Task: estimate the B3LYP-D4/C-PCM with 12 explicit outer waters result for [Pb(C$_{3}$H$_{3}$O$_{4}$)(H$_{2}$O)$_{3}$]+ (solvent: water) (seesaw, singlet, ligand bound by 1 carboxyl O, protonated at carboxyl O; ligand, in any protonation state: malonate).
Answer: average distance from lead to the coordinated carboxyl oxygen 2.408 Å, Pb–water bond distance (avg.) 2.538 Å, H-bond count with outer waters (solute as donor) 6 and H-bond count with outer waters (solute as acceptor) 5